Calculated properties

* tetragonal ordered AlSb$_{0.5}$As$_{0.5}$ (P$\bar{4}$m2): LDA m$_e$* 0.26 m0
* monoclinic Ga$_3$AlB$_2$N$_6$ (Cm): PBEsol computed minimum direct band gap 2.859 eV
* cubic Ti$_2$MoAl (Fm$\bar{3}$m): rev-vdW-DF2 computed bandgap energy 0.00 eV
* tetragonal LaCuAl$_3$ (I4mm): PET-MAD-S 1.6 (machine-learned potential) lowest optical phonon frequency at Γ (imaginary shown as negative) 98.17 cm⁻¹
* monoclinic ordered Zr$_{0.25}$Ti$_{0.75}$O$_2$ (Cm): PBE min. Zr–1NN distance 2.016 Å, largest Zr–ligand distance in the first coordination shell 2.183 Å
* monoclinic ordered Si$_{0.5}$Ge$_{0.5}$ (Cm), under biaxial strain of +1.6% in the (010) plane: r2SCAN V/N 22.0 A^3/atom
* monoclinic HfZr$_4$V$_2$N$_7$ (Cm): PBEsol D(E) averaged from about 0.4 eV below to about 0.4 eV above E$_F$ 0.417 states/eV per atom
* tetragonal Ca$_2$TaSnO$_6$ (P4/mmm): MACE-MPA-0 (machine-learned potential) formation enthalpy -2.55 eV/atom
* monoclinic AuSbTe$_2$O$_8$ (P2): PBEsol directional harmonic mean hole mass ⟨1/m$_h$*⟩⁻¹ 1.077 m0
* 4H-gold: LDA (VWN) D(E) averaged from about 0.2 eV below to about 0.2 eV above E$_F$ 0.301 states/eV per atom
* rhombohedral HfNb$_4$C$_2$N$_3$ (R3m): PET-MAD-S 1.6 (machine-learned potential) C$_{44}$ 158.7 GPa
* monoclinic ordered Mg$_{0.25}$Zn$_{0.75}$O (Cm), under biaxial strain of +1.2% in the (100) plane: PBE (remark: doubtful: it includes the strain energy of another functional's geometry) energy difference ΔE with respect to the unstrained lattice -3.288 meV atom⁻¹
* Ge4S2SeTe (Pm), -1% biaxial strain in the (001) plane: rev-vdW-DF2 (remark: doubtful) m$_e$* 0.25 m0
* orthorhombic HfMoSi (Pnma), +6.75% shear deformation between [010] and [001]: PET-MAD-S 1.6 (machine-learned potential) energy difference ΔE with respect to the unstrained lattice 29.65 meV atom⁻¹, shearing stress (τ) 8.568 GPa
* hexagonal TaTiSe$_4$ (P$\bar{6}$m2): LDA D(E) averaged from about 0.2 eV below to about 0.2 eV above E$_F$ 0.566 states/eV per atom
* tetragonal ordered Sn$_{0.5}$Ge$_{2.5}$N$_4$ (I$\bar{4}$): PBE formation enthalpy 0.14 eV/atom
* trigonal ordered Cd$_{0.375}$Zn$_{0.625}$S (P3m1): r2SCAN+D4 (remark: doubtful: it includes the strain energy of another functional's geometry) formation enthalpy -0.92 eV/atom
* TaNbS5 (Cm): PBE formation enthalpy -0.68 eV/atom
* orthorhombic NaIO$_2$F$_2$ (Cmcm): HSE06@PBE computed bandgap energy 5.69 eV
* rhombohedral TiSn$_3$S$_8$ (R$\bar{3}$m), under biaxial strain of +2.25% in the (0001) plane: PBE computed bandgap energy 0.53 eV
* orthorhombic AuAg$_2$Sn (Pmm2), under biaxial strain of -0.8% in the (010) plane: PBEsol V/N 18.7 A^3/atom
* wurtzite cadmium sulfide (P6$_3$mc), under biaxial strain of +3% in the (0001) plane: PBE lattice strain Δd/d$_0$ of the (0001) planes -2.571 %
* ReNb3S4Se4 (P3m1, No. 156), -1% isotropic strain within the (0001) plane: rev-vdW-DF2 computed bandgap energy 0.00 eV
* ordered MoS$_{1.5}$Se$_{0.5}$, two-dimensional structure, under an in-plane biaxial strain of +1%: vdW-DF-cx (remark: doubtful) ionization potential 6.10 eV